DFT (LDA) gives Mo2Ru [Fm-3m] a DOS near E<sub>F</sub> (about ±0.2 eV) of 1.142 states/eV per atom and a mean Fermi speed of 4.146 10⁵ m/s. WC gives TiIn [P4/mmm] (+0.75% uniaxial strain along [100]) a DOS near E<sub>F</sub> (about ±0.2 eV) of 0.786 states/eV per atom and a mean Fermi speed of 3.725 10⁵ m/s. r2SCAN+rVV10 gives VN [P63/mmc] (on the lattice of MoN) a DOS near E<sub>F</sub> (about ±0.2 eV) of 0.415 states/eV per atom. DFT (PBE) predicts that ScTaGa<sub>2</sub>As<sub>2</sub> [F222] (+1.5% (100) biaxial strain) has a DOS near E<sub>F</sub> (about ±0.2 eV) of 0.413 states/eV per atom. revPBE gives CaCdPb [P-62m] (on the lattice of CaCdSn) a DOS near E<sub>F</sub> (about ±0.2 eV) of 0.157 states/eV per atom. PBE+D3(BJ) predicts that Sr<sub>2</sub>SnPbO<sub>6</sub> [P4/mmm] (remark: doubtful) has a DOS near E<sub>F</sub> (about ±0.2 eV) of 0.038 states/eV per atom. PBE+D3(BJ) gives In3O4Br [P4/mmm] (remark: doubtful) a DOS near E<sub>F</sub> (about ±0.2 eV) of 0.024 states/eV per atom. DFT (PBEsol) predicts that L12 Ni3Ge [Pm-3m] (remark: doubtful) has a DOS near E<sub>F</sub> (about ±0.2 eV) of 0.471 states/eV per atom.